Calculated properties

HSE06 run on 4H-SiC in P63mc, (V_C–Al_Si) defect complex, 4H polytype, charge 0, spin 1/2, on the hexagonal site of C and the quasi-cubic site of Si, about Cs symmetry, nucleus: Si with 4 C at 1.88 to 1.89 Å, 6.27 Å from the atom with the most spin, mean of 2 alike (remark: the isotropic part lacks core polarization) finished: ²⁹Si isotropic hyperfine coupling constant = -15.6 MHz, anisotropic ²⁹Si hyperfine constant b (A∥ = a + 2b) = -1.13 MHz
HSE06 run on diamond cubic Si, Cd_Si, charge +1, spin 3/2, about Td symmetry, nucleus: Si with 4 Si at 2.35 to 2.36 Å, 5.97 Å from the atom with the most spin, mean of 12 alike (remark: the isotropic part lacks core polarization) finished: ²⁹Si isotropic hyperfine coupling constant = -4.43 MHz, anisotropic ²⁹Si hyperfine constant b (A∥ = a + 2b) = -1.74 MHz
PBEsol on HSE06 geometries run on β-Si3N4 in P63/m, P on Si's site next to a vacancy of N, charge -3, spin 1/2, on the N site with 3 Si at a mean 1.74 Å, about Cs symmetry, nucleus: Si with 4 N at 1.63 to 1.78 Å, 4.07 Å from the atom with the most spin (remark: its atoms moved far from the named sites; the isotropic part lacks core polarization) finished: ²⁹Si isotropic hyperfine coupling constant = -27.8 MHz, anisotropic ²⁹Si hyperfine constant b (A∥ = a + 2b) = -2.48 MHz